MoRe$_8$ (#139) was studied in HSE, where its ΔH$_f$ equals 0.22 eV/atom.